Calculated properties

hexagonal ReTaB (space group P-62m, no. 189) was studied in r2SCAN meta-GGA, where its volume equals 13 Å³ per atom.

monoclinic Zn2HgO3 (space group C2/c, no. 15) was studied in r2SCAN+rVV10, where its volume equals 14 Å³ per atom.